At the r2SCAN level, the (0001) face of Er2O2Se (erbium oxyselenide) (P-3m1) (top layer O, then Er, from the bulk band edges) (remark: 4f levels left out) shows an EA of 2.18 eV.
According to r2SCAN with HSE06 band edges, interstitial Ag in AgMoO2(PO4) (P21/c) (remark: further charges may be stable) has an E(+/0) - E_VBM of 2.53 eV and an E_CBM - E(+/0) of 0.83 eV.
At the r2SCAN with HSE06 band edges level, a Ta antisite on the Te site in Ta2O9Te2 (P21/c) (4e site (0.46, 0.06, 0.83)) shows an unpaired-spin count for q = +1 of 0.00, an unpaired-spin count for q = 0 of 1, an unpaired-spin count for q = -1 of 0.00, an unpaired-spin count for q = -2 of 1 and an unpaired-spin count for q = -3 of 0.00.
According to r2SCAN+rVV10 with HSE06 band edges, a missing Mo atom in ordered W0.25Mo0.75S2 (P-6m2) (2h site at (1/3, 2/3, 0.25)) has a ZPL energy for electron capture by the -1 charge state of 0.86 eV, a relaxation energy for electron capture in charge state -1 of 0.18 eV, a mean energy of the phonons coupled to electron capture by a center of charge -1 of 10 meV, a Huang–Rhys factor S (lower bound, electron capture, q = -1) of 18.4, a classical NMP barrier (e⁻ capture, initial charge state -1) of 0.63 eV and a peak emission energy Eem for electron capture at charge -1 (if radiative) of 0.67 eV.
At the r2SCAN with HSE06 band edges level, a Zn antisite on the S site in ZnAgPS4 (Pna21) (4a site, fractional coordinates 0.11, 0.75, 0.33, growth limit where the defect forms most readily) shows a formation energy in the +4 charge state with the Fermi level at the valence band maximum of 1.42 eV, a formation energy in the +3 charge state with the Fermi level at the valence band maximum of 1.16 eV, a formation energy in the +2 charge state with the Fermi level at the valence band maximum of 0.89 eV, a formation energy in the +1 charge state with the Fermi level at the valence band maximum of 1.95 eV, a formation energy in the 0 charge state with the Fermi level at the valence band maximum of 3.25 eV and a formation energy in the -1 charge state with the Fermi level at the valence band maximum of 5.49 eV.
At the r2SCAN with HSE06 band edges level, Ga incorporated on the Ge sublattice in rutile germanium dioxide (P42/mnm) (remark: further charges may be stable) shows an unpaired-spin count for q = 0 of 1 and an unpaired-spin count for q = -1 of 0.00.
According to HSE06, B incorporated on the Si sublattice in Al2Ca3Si3O12 (Ia-3d) has an E(+/0) - E_VBM of 1.53 eV, an E_CBM - E(+/0) of 5.54 eV, an E(0/-) - E_VBM of 1.73 eV and an E_CBM - E(0/-) of 5.34 eV.
According to r2SCAN with HSE06 band edges, Zr on Y's site in SrY2Si3O10 (P-1) (site 2i at 0.34 0.24 0.69) has an unpaired-spin count for q = +1 of 0.00, an unpaired-spin count for q = 0 of 1, an unpaired-spin count for q = -1 of 0.00 and an unpaired-spin count for q = -2 of 1.
At the HSE06 level, the (10-11) face of NaBS2 (sodium metathioborate) (R-3c) (top layer S, then BS, from the bulk band edges) shows an EA of 3.03 eV.
According to r2SCAN, FeSi-type BeAu (110) (top layer Be, then Be) has a vacuum work function of 4.64 eV.
According to r2SCAN+rVV10, ThS2Br2 (P-1) has a calculated minimum direct band gap of 2.53 eV and a calculated SOC-corrected band gap of 2.51 eV.
At the r2SCAN level, alpha-strontium metatantalate (010) (top layer half a plane of SrO2, then O) shows a vertical relaxation of surface strontium (negative towards the centre of the slab) of 0.00 Å and a vertical relaxation of surface oxygen (negative towards the centre of the slab) of 0.02 Å.
According to HSE06, the F-vacancy pair (F_O–V_O) in monoclinic hafnium oxide has a total magnetic moment in charge state +3 of 0 μB, a total magnetic moment in charge state +2 of 1 μB, a total magnetic moment in charge state +1 of 0 μB, a total magnetic moment in charge state 0 of 1 μB, a total magnetic moment in charge state -1 of 0 μB and a total magnetic moment in charge state -2 of 1 μB.
According to r2SCAN, TiZrBa2O6 (100) (Fm-3m) (top layer Ba2O2, then ZrTiO4 and, on the other side, top layer ZrTiO4, then Ba2O2) has a γ_avg of 1.15 J m⁻², an offset of occupied surface levels above the VB edge of 1.06 eV and a directionally averaged mean tensile surface stress f of 2.1 N/m.
According to r2SCAN with HSE06 band edges, Sn on Ga's site in TaPtGa (F-43m) (remark: further charges may be stable) has an E(+/0) - E_VBM of 1.62 eV and an E_CBM - E(+/0) of 0.01 eV.
At the r2SCAN+rVV10 with HSE06 band edges level, a missing Te atom in BeCd3Te4 (P-43m) (growth conditions most conducive to defect formation) shows a formation energy in the +2 charge state with the Fermi level at the valence band maximum of 0.42 eV, a formation energy in the +1 charge state with the Fermi level at the valence band maximum of 1.53 eV, a formation energy in the 0 charge state with the Fermi level at the valence band maximum of 1.50 eV, a formation energy in the -1 charge state with the Fermi level at the valence band maximum of 3.52 eV, a formation energy in the -2 charge state with the Fermi level at the valence band maximum of 4.98 eV and a formation energy in the -3 charge state with the Fermi level at the valence band maximum of 7.86 eV.